{"formula": "CaCu5P2", "sg": "Immm", "xc": "r²SCAN", "mean Bader charge (Ca) [e]": 1.41, "mean Bader charge (Cu) [e]": 0.07, "mean Bader charge (P) [e]": -0.89}
{"formula": "Ba2Ti3Nb4O18", "sg": "P21/c", "xc": "r2SCAN shifted to the HSE06 gap", "refractive index at long wavelengths": 2.19, "electronic permittivity": 4.79, "refractive index at 589 nm": 2.26, "birefringence at long wavelengths": 0.043, "birefringence at 589 nm": 0.046, "Abbe number": 25}
{"formula": "Ni4Cu4Ga", "sg": "I4/mmm", "xc": "r²SCAN", "mean Bader charge (Ni) [e]": -0.07, "mean Bader charge (Cu) [e]": -0.02, "mean Bader charge (Ga) [e]": 0.36}
{"formula": "C14H12CdN4OS2", "sg": "C2/c", "xc": "r2SCAN+rVV10", "elastic constant (C46) [GPa]": 1.1}
{"formula": "HfTi2Si2", "sg": "P4/mbm", "xc": "r²SCAN", "colour CIELAB (L*)": 75, "colour CIELAB (a*)": 1, "colour CIELAB (b*)": 4, "colour CIELAB (C*)": 4}
{"formula": "YRh2", "sg": "Fd-3m", "xc": "r²SCAN", "wavelength (dip in reflectance) [nm]": 520, "reflectance (dip in reflectance) [%]": 58}
{"formula": "Ra2EuUO6", "sg": "P21/c", "xc": "r²SCAN", "site moments (Eu) [μB]": 6.21, "site moments (U) [μB]": 0.58}
{"formula": "Y2ScP3", "sg": "I4/mmm", "xc": "r²SCAN", "interband ε2 (3 eV)": 10, "interband ε2 (5 eV)": 8.0}